With r2SCAN meta-GGA, we obtain for N-site O (O_{N}) in LaNiN (No. 131) (1 out of 8) an a of 3.694 Å, a lattice constant c of 7.233 Å, a ⟨d_NN⟩ (dopant site, 2-fold coordination) of 1.891 Å and a volume change per atom of 0.042 %.